DFT-r2SCAN gives an H atom (neighbours Zn at 1.72 Å (which has 3 O), In at 2.10 Å (5 O); nearest O at 2.60 and 2.63 Å; H at 1.74 Å) with the most spin in its sphere at an O vacancy holding two H (charge +1; as two H on metals; the missing O was bonded to 4 In and 1 Zn; nearest metals Zn at 1.9 Å, In at 2.4 Å, In at 2.6 Å, In at 2.8 Å and In at 2.8 Å) in amorphous In-Zn-O with In:Zn = 5:1 (remark: a learned potential made the glass; the structure isn't a minimum in HSE06; this form is never the stable one in HSE06) an isotropic hyperfine constant A_iso of ¹H of 612 MHz, a principal ¹H hyperfine coupling constant of least magnitude of 609 MHz, a ¹H hyperfine interaction along the principal axis of second-strongest coupling of 611 MHz and an A_max(¹H) (hyperfine principal value of largest magnitude) of 615 MHz.